Calculated properties

VSnS4 in P2/m, -0.8% uniaxial strain along [001] by DFT-LDA => magnetic moment 0.10 Bohr magnetons per atom
W₂Re₂S₅Se₃ in P3m1, No. 156 by vdW-DF-cx => magnetic moment 0.03 Bohr magnetons per atom
Heusler LiPd₂Ge in Fm3̄m, No. 225 by GGA-PBEsol => formation enthalpy -0.61 eV atom⁻¹
CaPb₃S₂Se₂ in R3̄m, No. 166 by GGA-PBE => effective mass of electrons 0.18 m_0
InGaNAs in Pmm2 by GGA-PBEsol => B0 91 GPa
W2TiVO8 in Immm, +1.2% biaxial strain in the (001) plane by r²SCAN (remark: not the ground state) => magnetic moment 0.25 Bohr magnetons per atom
CsRbSnFI₅ in Imm2, No. 44 by PET-MAD-S 1.6 (machine-learned potential) => lowest Γ-point phonon frequency excluding acoustic modes (imaginary reported as negative) -29.98 cm⁻¹
HfZr₂Nb₂N₅ in R3m, No. 160 by r²SCAN => volume 11.4 Å³ per atom
ZrTiN₂ in Cmmm, No. 65, +0.5% equibiaxial strain in (010) by GGA-PBEsol => volume 10.7 Å³ per atom
BaCaTi₂O₆ in P4/mmm, No. 123, ordering with P4/mmm symmetry, 33% of pairs unlike by GGA-PBEsol => volume 12.0 Å³ per atom
TiNbN₂ in P4/mmm, No. 123 by r²SCAN => volume 10.2 Å³ per atom
GaSbP6 in R3m, -2% biaxial strain in the (0001) plane by GGA-PBEsol => cell length a 7.122 Å, unit-cell parameter c 10.11 Å, ρ_calc 4.234 g cm⁻³, mean nearest-neighbour distance 2.301 Å, shortest bond length from Sb to its first coordination sphere 2.569 Å, largest Sb–ligand distance in the first coordination shell 2.804 Å